inverse perovskite Sc3InN / a learned potential, quasi-harmonic to first order, on a structure that the potential relaxed and DFT didn't / axial thermal expansivity (1/c)(dc/dT) at 300 K from an ML potential: 8.3 ×10⁻⁶ K⁻¹